{"formula": "tantalum nitride (TaN)", "sg": "P6̄m2, hexagonal", "case": "Ag impurity, chemical-potential range limited by precipitation of the pure elements or by vacancies forming spontaneously, without other compounds as competing phases", "xc": "PBEsol on r2SCAN geometries", "remark": "the same calculation in r2SCAN missed its lab check; may not be converged with the cell's size; this route is in doubt", "activation energy for N-vacancy-mediated diffusion at equilibrium under Ta-rich conditions, referenced to the most stable site [eV]": 9.56, "equilibrium activation energy for diffusion by the N vacancy mechanism, relative to its most stable site (N-rich limit) [eV]": 17.57}
{"formula": "NbN", "sg": "P-6m2", "case": "dissolved Co, rich limits set by the pure elements or spontaneous vacancies, ignoring other compounds", "xc": "RPBE on r2SCAN geometries", "remark": "the same calculation in r2SCAN missed its lab check; this route is in doubt", "activation energy for N-vacancy-mediated diffusion at equilibrium under Nb-rich conditions, referenced to the most stable site [eV]": 5.08, "equilibrium activation energy for diffusion by the N vacancy mechanism, relative to its most stable site (N-rich limit) [eV]": 10.81}